First-principles data

At the r2SCAN+rVV10 shifted to the HSE06 gap level, Li2BaSnTe4 in No. 121 shows a calculated absorption threshold measured from the band-gap energy of 1.00 eV, an E_onset (direct absorption, α = 10/μm) of 2.71 eV, a direct absorption coefficient at 589 nm of 0.65 per μm and an ideal PCE at 0.5 μm absorber thickness (direct transitions only) of 11.1 %.